When gaseous TiF4(thf) (name: tetrafluoro(tetrahydrofuran)titanium) is calculated with G0W0@ωB97X-D3(BJ)//ωB97X-D3(BJ) (remark: not checked against measurements), the ionization energy of occupied level 1, counted from the highest, degenerate levels grouped is 11.6 eV, the ionization energy of occupied level 2, counted from the highest, degenerate levels grouped is 12.9 eV, the ionization energy of occupied level 3, counted from the highest, degenerate levels grouped is 13.3 eV, the ionization energy of occupied level 4, counted from the highest, degenerate levels grouped is 13.5 eV, the ionization energy of occupied level 5, counted from the highest, degenerate levels grouped is 14.1 eV and the ionization energy of occupied level 6, counted from the highest, degenerate levels grouped is 14.5 eV.

We ran G0W0@ωB97X-D3(BJ)//ωB97X-D3(BJ) on gaseous Co(NH2) (name: amidocobalt) (remark: not checked against measurements; spin-contaminated) and found that its ionization energy of occupied level 1, counted from the highest, degenerate levels grouped is 7.1 eV, its ionization energy of occupied level 2, counted from the highest, degenerate levels grouped is 8.1 eV, its ionization energy of occupied level 3, counted from the highest, degenerate levels grouped is 8.3 eV, its ionization energy of occupied level 4, counted from the highest, degenerate levels grouped is 8.5 eV, its ionization energy of occupied level 5, counted from the highest, degenerate levels grouped is 8.9 eV and its ionization energy of occupied level 6, counted from the highest, degenerate levels grouped is 9.1 eV.

We ran G0W0@ωB97X-D3(BJ)//ωB97X-D3(BJ) on gaseous SnMe(NMe2)3 (name: tris(dimethylamido)(methyl)tin) and found that its ionization energy of occupied level 1, counted from the highest, degenerate levels grouped is 7.8 eV.

We ran G0W0@ωB97X-D3(BJ)//ωB97X-D3(BJ) on gaseous AlPhCl (name: chloro(phenyl)aluminium) (remark: not checked against measurements) and found that its ionization energy of occupied level 1, counted from the highest, degenerate levels grouped is 8.1 eV, its ionization energy of occupied level 2, counted from the highest, degenerate levels grouped is 9.4 eV, its ionization energy of occupied level 3, counted from the highest, degenerate levels grouped is 10.7 eV, its ionization energy of occupied level 4, counted from the highest, degenerate levels grouped is 11.2 eV, its ionization energy of occupied level 5, counted from the highest, degenerate levels grouped is 11.9 eV and its ionization energy of occupied level 6, counted from the highest, degenerate levels grouped is 12.3 eV.

When gaseous IrCp(cod) (name: (1,5-cyclooctadiene)(cyclopentadienyl)iridium) is calculated with G0W0@ωB97X-D3(BJ)//ωB97X-D3(BJ) (remark: not checked against measurements), the ionization energy of occupied level 1, counted from the highest, degenerate levels grouped is 7.2 eV, the ionization energy of occupied level 2, counted from the highest, degenerate levels grouped is 7.6 eV, the ionization energy of occupied level 3, counted from the highest, degenerate levels grouped is 7.9 eV, the ionization energy of occupied level 4, counted from the highest, degenerate levels grouped is 8.7 eV, the ionization energy of occupied level 5, counted from the highest, degenerate levels grouped is 8.8 eV and the ionization energy of occupied level 6, counted from the highest, degenerate levels grouped is 9.6 eV.

We ran G0W0@ωB97X-D3(BJ)//ωB97X-D3(BJ) on gaseous TaO2Cl (name: chlorodioxotantalum) (remark: not checked against measurements) and found that its ionization energy of occupied level 1, counted from the highest, degenerate levels grouped is 10.9 eV, its ionization energy of occupied level 2, counted from the highest, degenerate levels grouped is 11.8 eV, its ionization energy of occupied level 3, counted from the highest, degenerate levels grouped is 12.0 eV, its ionization energy of occupied level 4, counted from the highest, degenerate levels grouped is 12.2 eV, its ionization energy of occupied level 5, counted from the highest, degenerate levels grouped is 12.9 eV and its ionization energy of occupied level 6, counted from the highest, degenerate levels grouped is 13.0 eV.

We ran G0W0@ωB97X-D3(BJ)//ωB97X-D3(BJ) on gaseous ZrF2Cl (name: chlorodifluorozirconium) (remark: not checked against measurements) and found that its ionization energy of occupied level 1, counted from the highest, degenerate levels grouped is 8.1 eV, its ionization energy of occupied level 2, counted from the highest, degenerate levels grouped is 12.4 eV, its ionization energy of occupied level 3, counted from the highest, degenerate levels grouped is 13.1 eV, its ionization energy of occupied level 4, counted from the highest, degenerate levels grouped is 15.1 eV, its ionization energy of occupied level 5, counted from the highest, degenerate levels grouped is 15.4 eV and its ionization energy of occupied level 6, counted from the highest, degenerate levels grouped is 16.0 eV.

We ran G0W0@ωB97X-D3(BJ)//ωB97X-D3(BJ) on gaseous VO(OiPr) (name: isopropoxooxovanadium) (remark: not checked against measurements) and found that its ionization energy of occupied level 1, counted from the highest, degenerate levels grouped is 8.3 eV, its ionization energy of occupied level 2, counted from the highest, degenerate levels grouped is 10.2 eV, its ionization energy of occupied level 3, counted from the highest, degenerate levels grouped is 10.2 eV, its ionization energy of occupied level 4, counted from the highest, degenerate levels grouped is 11.2 eV, its ionization energy of occupied level 5, counted from the highest, degenerate levels grouped is 11.6 eV and its ionization energy of occupied level 6, counted from the highest, degenerate levels grouped is 12.9 eV.